[GGA-PBEsol] strontium nitride fluoride in Fd-3m, cubic: formation energy = -1.9 eV/atom
[PET-OMat-S (machine-learned potential)] Cd5ZnS4Se2 in Pmm2: formation energy = -0.6 eV/atom
[DFT-LDA] wolframite-type gallium tantalate (remark: doubtful: it includes the strain energy of another functional's geometry): formation energy = -2.8 eV/atom
[GGA-PBEsol] SnCdPbTe3 in Imm2, orthorhombic: formation energy = -0.3 eV/atom
[r2SCAN meta-GGA] AlCrZrC in P-6m2, hexagonal (remark: doubtful: it includes the strain energy of another functional's geometry): formation energy = -0.3 eV/atom
[GGA-PBEsol] Ba4Au3 in P-1 (remark: doubtful: it relaxed to a cell whose proportions differ from the given one's by over 8%): formation energy = -0.6 eV/atom
[HSE06 hybrid DFT] Ir3Mn in Pm-3m, cubic (remark: doubtful: it includes the strain energy of another functional's geometry): formation energy = -0.1 eV/atom
[r2SCAN+D3(BJ)] AuN2Te in P-1, triclinic: formation energy = 0.0 eV/atom